Calculations on a surface Al atom (bonded to 5 O, and to F of the adsorbate; 1.9 Å below the adsorbate-free surface's top heavy atom) beside intact adsorbed HfF4 on a-Al<sub>2</sub>O<sub>3</sub> (7.2 OH/nm²) (at a coverage of 0.90/nm²) with r²SCAN on r²SCAN+rVV10 geometries (remark: one small patch, and a learned potential made the glass; the surface is metastable, as it has a lower form; a bond of the surface opens) yield an Al Bader charge (ground state) of 2.52 e and a q<sub>Bader</sub>(Al) with the core hole (hole charge included) of 2.99 e.